LDA predicts that ReCl6 (rhenium(VI) chloride) in R-3 (-1% uniaxial strain along [0001]) has a magnetic moment per atom of 0.0 μ_B/atom. HSE06 gives NdC3O6H3 in R3m a magnetic moment per atom of 0.2 μ_B/atom. PW91 gives Co5Cu3 in P-6m2 (on the lattice of Co5Pd3) a magnetic moment per atom of 1.1 μ_B/atom. GGA-PBEsol predicts that VO2 (vanadium(IV) oxide) in I4_1/a (on the lattice of NbO2) has a magnetic moment per atom of 0.3 μ_B/atom.